{"compound": "VSe2", "space_group": "P-3m1", "method": "LDA", "remark": "doubtful", "Fermi velocity averaged over the Fermi surface [10⁵ m/s]": 3.147}
{"compound": "rhombohedral copper zinc oxide CuZnO₂", "space_group": "R3̄m, #166", "system": "at 12 gigapascals", "method": "PBEsol", "Fermi velocity averaged over the Fermi surface [10⁵ m/s]": 2.462, "spin polarization near the Fermi level [%]": -72.00, "H − H(Cm) [meV/atom]": -78.14}
{"compound": "Li2InSn", "space_group": "Fm-3m", "method": "r2SCAN", "remark": "doubtful", "Fermi velocity averaged over the Fermi surface [10⁵ m/s]": 12.12}
{"compound": "trigonal In₂NiSn intermetallic", "space_group": "P3m1, #156", "method": "PBE", "remark": "doubtful", "Fermi velocity averaged over the Fermi surface [10⁵ m/s]": 6.896}
{"compound": "trigonal CuIn intermetallic", "space_group": "P3̄m1, #164", "method": "TPSS", "remark": "doubtful", "Fermi velocity averaged over the Fermi surface [10⁵ m/s]": 9.638}
{"compound": "cubic Mo₃Ni intermetallic", "space_group": "Pm3̄m, #221", "system": "constrained to the Fe₃Ni lattice", "method": "PBE", "Fermi velocity averaged over the Fermi surface [10⁵ m/s]": 7.826, "largest local magnetic moment (spin contribution) [Bohr magnetons]": 0.000}
{"compound": "L11 CuPt", "system": "constrained to the NiPt lattice", "method": "PBE", "Fermi velocity averaged over the Fermi surface [10⁵ m/s]": 7.521}
{"compound": "RuPt2Ni", "space_group": "P4/mmm", "system": "-3.6% uniaxial strain along [110], other dimensions held", "method": "PBE", "remark": "doubtful", "Fermi velocity averaged over the Fermi surface [10⁵ m/s]": 2.739}